DFT results

Sn2ZrTiO6 (P4mm, no. 99); SCAN; hole mass (harmonic mean over directions) 0.501 m_e
CaPbZr2O6 (Amm2); HSEsol; theoretical smallest direct gap 4.488 eV